Computed values

At the DFT (r2SCAN) level, F at the Σ9 (221)[1-10] symmetric tilt grain boundary in fcc Cu (most stable interstitial site, one solute atom per 0.77 nm²) (remark: this method missed its lab check) shows an E$_{seg}$ vs. substitutional solute in bulk Cu (E$_{seg}$ < 0: segregation favored) of -0.64 eV.